Calculated properties

At the CCSD(T) with measured sublimation enthalpies level, Mo(C6H6)2(g) + 3 (CH3)3CNH2(g) → Mo(s) + 3 CH3CN(g) + 9 C2H4(g) shows a reaction enthalpy at 298 K of 7.58 eV.
According to LAK + Boltzmann transport with a constant mean free path, LaRhIn5 (P4/mmm) (r2SCAN structure) (remark: the same calculation in r2SCAN missed its lab check) has a weak-field ordinary Hall coefficient at 295 K with the magnetic field along the a axis of 4.95 ×10⁻¹⁰ m³/C, a normal Hall coefficient at 295 K in a weak magnetic field parallel to c (negative for n-type conduction) of -2.68 ×10⁻¹⁰ m³/C and a directional mean of the ordinary Hall coefficient for ωcτ ≪ 1 at 295 K (RH < 0 for electrons) of 2.41 ×10⁻¹⁰ m³/C.
At the PBEsol on rescaled r2SCAN geometries level, a free-standing wire, 0.48 nm across and running along [100], of IrAl (Pm-3m) (4 atoms per repeat, as Al2Ir2) (remark: this method missed its lab check on elements' work functions) shows a workfunction ϕ of 4.27 eV.
According to LDA on r2SCAN+rVV10 geometries, a Pca2_1 Hf0.5Zr0.5O2 (011) slab in vacuum (4 cation layers) (polar axis c, Hf and Zr in alternate planes, 1×2 cell, with 1 × (O²⁻ added on the positive face and O²⁻ taken off on the negative face) per 75 Å² cell, faces named by its polarization as cut) (remark: not checked against measurements; the film left that phase as it relaxed, and what it became depends on the search) has a surface excess energy per unit area relative to the parent crystal, averaged over both sides of 1.589 J/m2, a ΔE vs. bulk monoclinic (P21/c) of 972.6 meV per cation, a reaction energy per pair of charges placed on the surfaces, relative to the clean slab (negative if favourable) of -3.098 eV and a vacuum level difference between the polar faces (positive minus negative) of 0.67 eV.
At the r2SCAN level, Si dangling bond back-bonded to two N and one O near the Si4O5N2/Si(001) interface (1.9 Å into the amorphous Si4O5N2 from interface 1) (remark: one site in one model; the same calculation in HSE06 missed its lab check) shows an effective correlation energy U_eff at charge state 0 of 0.67 eV.
According to rev-vdW-DF2, NHNH* → NHN* + H* on Ir(111) (remark: not checked against measurements) has a reaction energy with each species adsorbed separately of -0.06 eV.
According to ωB97M-V//ωB97X-D3(BJ), the gas-phase unimolecular decomposition of the Ti(NCO)4 cation to the Ti(NCO)3 cation and neutral NCO (remark: not checked against measurements) has a dissociation energy D_0 of 1.74 eV.
According to r2SCAN+rVV10, the etch step (*C)3SiH + NF2(g) → (*C)3Si• + NHF2(g) (NF2• taking H) on H-terminated 4H-SiC(0001) (one H per surface Si atom) (0.98 nm² cell) (remark: on the hexagonally stacked one of this polytype's two terraces; charges from the smooth valence density) has a transition-state Bader charge q of the reacting silicon atom of 2.22 e, a transition-state Bader charge q of the reacting hydrogen atom of 0.07 e and a transition-state Bader charge q of the reacting nitrogen atom of 0.40 e.
According to RPBE on rescaled r2SCAN geometries, a pair of Al atoms, each substituting for Cu, in copper (Cu) (Fm-3m) (108-site supercell, 4.39 Å apart, on lattice sites 4.37 Å apart, sharing 2 host neighbours) (remark: the same calculation in r2SCAN missed its lab check on indium's pairs in Cu and Ag; may not be converged with the k-mesh) has a binding energy of the complex (positive if association is favoured) of 0.003 eV.
At the r2SCAN level, one added water molecule (whole or as two hydroxyls) in amorphous In-Ga-Zn oxide (In:Ga:Zn = 4:2:3) (mean over sites beside voids, Fermi level at the conduction band minimum, against water vapour) (remark: a learned potential made the glass; not checked against measurements, and a related check on crystals missed; without dispersion) shows a formation energy (charge 0, as two hydroxyls) of -1.24 eV and a formation energy (charge 0, as a whole molecule) of -0.65 eV.
According to r2SCAN, an O atom (bonded to 2 In and 2 Zn at 1.96 to 2.20 Å) in amorphous In-Zn oxide (In:Zn = 1:2) (defect-free, quenched sample 2) (remark: such values missed their lab check; a learned potential made the glass) has a ¹⁷O quadrupolar coupling constant C_Q of 1.77 MHz and an electric field gradient asymmetry parameter of 0.70.
At the r2SCAN with semicore states level, an In atom (bonded to 5 O at 2.03 to 2.23 Å) in amorphous In-Ga-Zn-O (In:Ga:Zn = 10:1:1) (defect-free, quenched sample 4) (remark: such values missed their lab check, which had only other elements; a learned potential made the glass) shows a ¹¹⁵In C_Q of 85 MHz.
According to r2SCAN-D4//ωB97X-D3(BJ), the gas-phase dissociative ionization e⁻ + GaCl3(NHMe2) → GaCl3 + HNMe2⁺ + 2 e⁻ (remark: not checked against measurements) has a thermodynamic threshold energy at 0 K of 9.56 eV.
At the r2SCAN+rVV10 level, the reaction Si3H8(g) + H* → Si2H5* + SiH4(g) (exchange with a surface group; the molecule's Si atom gives one of its own H atoms to the leaving group, and takes the surface's) at a surface Si atom on Si(110) surface covered with adsorbed hydrogen (1.25 nm² cell) (remark: not checked against measurements) shows an activation barrier relative to the adsorbed state of 1.79 eV, a ΔETS with reactants at infinite separation as reference of 1.48 eV, a reverse barrier from the adsorbed products of 1.84 eV and an overall activation energy, largest rise from any state to a later one, with desorption included of 1.79 eV.
At the rev-vdW-DF2//r2SCAN+rVV10 level, the etch step (*Ge)3GeCl + HF(g) → (*Ge)3GeF + HCl(g) (HF replacing Cl) on Cl-Ge(111) surface with each top Ge atom singly terminated (1.25 nm² cell) (remark: not checked against measurements) shows an initial-state adsorption energy Ead (negative for binding) of -0.13 eV, an energy of the separated products relative to the separated reactants of 0.38 eV, a reaction energy from separated reactants to adsorbed products of 0.17 eV and a desorption energy E_des of the volatile product of 0.22 eV.
At the PBEsol level, V3CAs (Cmcm) (r2SCAN structure, axes a < c < b) shows a ballistic conductance per unit area across the (001) plane of 0.629 ×10¹⁵ S/m², a ballistic conductance per unit area across the (100) plane of 0.650 ×10¹⁵ S/m², a ballistic conductance per unit area across the (010) plane of 0.475 ×10¹⁵ S/m², a ballistic conductance per unit area across the (110) plane of 0.637 ×10¹⁵ S/m², a ballistic conductance per unit area across the (101) plane of 0.677 ×10¹⁵ S/m² and a ballistic conductance per unit area across the (011) plane of 0.615 ×10¹⁵ S/m².
At the rev-vdW-DF2//r2SCAN+rVV10 level, (ethylcyclopentadienyl)(pyrrolyl)ruthenium adsorbed on β-Si3N4(0001) with surface group densities of 6.0 nm⁻² (OH) and 6.0 nm⁻² (NH) (1.50 nm² cell) (remark: not checked against measurements; the slab has a lower form) shows a molecular E_ads, negative for exothermic adsorption of -0.98 eV.
According to r2SCAN+rVV10, a Pca2_1 ZrO2 (001) slab in vacuum (8 cation layers) (polar axis c, bare, faces named by its polarization as cut) (remark: not checked against measurements; the film left that phase as it relaxed, and what it became depends on the search) has a mean QTAIM charge of the cations in cation plane 7 from the surface at the positive end of the polarization of 2.66 e and a mean QTAIM charge of the cations in cation plane 8 from the surface at the positive end of the polarization of 2.60 e.
According to ωB97M-V//ωB97X-D3(BJ), the gas-phase dissociative ionization e⁻ + FeCpCl(CO) → FeCpCl⁺ + CO + 2 e⁻ (remark: not checked against measurements; a ground state's spin is unsure; spin-contaminated) has a thermodynamic threshold energy at 0 K of 8.65 eV.
According to r2SCAN+rVV10, triethylaluminium adsorbed on amorphous SiO2 with 4.1 OH per nm² (1.45 nm² cell) (remark: one patch of a glass that a learned potential made; the slab has a lower form) has a minimum Al(molecule)–O(surface) distance of 1.97 angstrom and a net molecular charge in the adsorbed state (Bader partitioning) of 0.06 e.
At the PBE0-D3(BJ)//ωB97X-D3(BJ) level, gaseous Ni(O)H⁻ (triplet, anion of: hydridooxonickel) (remark: the singlet is spin-contaminated, so the true gap is probably about twice this) shows a S–T gap E_singlet − E_triplet (without ZPVE) of 0.48 eV.
According to PBEsol on r2SCAN geometries, the point defect Ta_Al in titanium trialuminide (TiAl3) (I4/mmm) (the lowest of the inequivalent sites, rich limits set by the pure elements or spontaneous vacancies, ignoring other compounds) (remark: not checked against measurements) has a Ta impurity formation energy in the Ti-rich limit, referenced to bulk Ta of 0.19 eV and a Ta impurity formation energy in the Al-rich limit, referenced to bulk Ta of 0.72 eV.
At the PBEsol ΔSCF on r2SCAN+rVV10 geometries level, an N atom (in C6H18N3Ti; bonded to 2 C and Ti; one of 3 alike) of the adsorbed product of the step O-H* + Ti(NMe2)4 → O-Ti(NMe2)3* + HNMe2 on hydroxylated (001) surface of anatase TiO2 with 4.7 terminal OH groups per nm² (coverage 0.78 per nm²) (remark: not checked against measurements; the real surface's full reconstruction is left out; the product may have lower forms) shows a shift in nitrogen 1s binding energy from that of nitrogen bonded to 2 C and Ti in gaseous tetrakis(dimethylamino)titanium of 0.23 eV.
At the B3LYP-D4/C-PCM level, transition state 3 of the Si(OSiH3)(OH)2-OH + HF2⁻ reaction in water (Si–O scission pathway, cluster model of SiO2) (3 further explicit waters, etchant at 1 mol/L, associative path; at this point: Si-O breaks) shows a d(Si–O) for the bond to the leaving group of 2.254 angstrom and a magnitude of the imaginary vibrational frequency of 142 cm⁻¹.
At the HSE06 ΔSCF on r2SCAN geometries level, the nearest metal to an H on metal at an O vacancy holding two H (charge +2) in amorphous In-Ga-Zn oxide (In:Ga:Zn = 1:3:6) (remark: not checked against measurements; a learned potential made the glass; without the cell's charged background, about 0.2 eV higher per unit of positive charge; some sites aren't minima in HSE06; some sites include a lasting rearrangement of the glass) shows a Ga 2p BE shift vs. the defect-free film's Ga mean (average of 4 Ga sites) of 0.43 eV, a minimum Ga 2p core-level binding-energy shift over 4 Ga sites (relative to the Ga mean in the defect-free film) of 0.10 eV and a ΔBE(Ga 2p) relative to the Ga mean in the defect-free film (max of 4 Ga sites) of 0.73 eV.
At the r2SCAN+rVV10//rev-vdW-DF2 level, SiHF2 adsorbed on Ru/Si-terminated CsCl-type RuSi(110) (remark: the same calculation in rev-vdW-DF2 missed its lab check) shows a formation energy relative to HF(g), SiH4(g) and H2(g) of -4.11 eV.
At the r2SCAN ΔSCF level, a Zn atom (neighbours O at 1.92, 2.05, 2.08, 2.10 and 2.11 Å; nearest metal Zn at 2.97 Å) in amorphous InZnO_x (In/Zn = 2/1) (defect-free, quenched sample 1) (remark: not checked against measurements; a learned potential made the glass) shows a ΔBE(Zn 2p) relative to the Zn mean in the defect-free film of -0.55 eV.
According to transition-state theory with Eckart tunneling on PBE0-D3(BJ)//ωB97X-D3(BJ), the addition channel of the gas-phase OsO4 + H2 reaction leading to OsO2(OH)2 (remark: not checked against measurements; may be far slower at low pressure) has a log10(k∞/cm³ molecule⁻¹ s⁻¹) at 100 °C of -24.1, a log10(k∞/cm³ molecule⁻¹ s⁻¹) at 200 °C of -21.6, a log10(k∞/cm³ molecule⁻¹ s⁻¹) at 300 °C of -19.9 and a log10(k∞/cm³ molecule⁻¹ s⁻¹) at 400 °C of -18.6.
According to scalar-relativistic CCSD(T), a single gas-phase pair of neutral Y and W atoms (lowest electronic state found, spin-unrestricted) (remark: unlike r2SCAN's) has a net number of unpaired electrons at 1.8 Å of 3.
According to optB88-vdW//rev-vdW-DF2, CN on the (0001) surface of ruthenium precovered with 5.9 nitrogen atoms per nm² (1.02 nm² cell) (remark: the same calculation in rev-vdW-DF2 missed its lab check on clean surfaces) has a formation energy relative to CH4(g), NH3(g) and H2(g) of 2.33 eV and an adsorption energy penalty vs. the clean surface (positive = weaker binding) of 0.66 eV.
At the rev-vdW-DF2 level, the reaction cyclo[CH(SiH2)CHCHCHCH]* → cyclo[CH(SiH)CHCHCHCH]* + H* on Si-terminated hexagonal MoSi2(10-11) (remark: not checked against measurements) shows a reaction energy with each species adsorbed separately of -0.46 eV.
At the r2SCAN level, the point defect Zn_Cu in cuprite cuprous oxide shows a Bader charge of the Zn atom in charge state +1 of 0.99 e and a Bader charge of the Zn atom in charge state 0 of 0.76 e.